Computed values

r²SCAN+D3(BJ)-ATM+SOC predicts that a (100)-oriented Sc3Se2Si surface (#71) (7.6 Å film) (remark: doubtful: it includes the strain energy of another functional's geometry) has a γ_surf of 1.41 J/m^2.
GGA-PBEsol gives Ga3Rh2Ru (#123) (remark: without LO-TO splitting) a highest optical phonon frequency at Γ of 257 cm-1.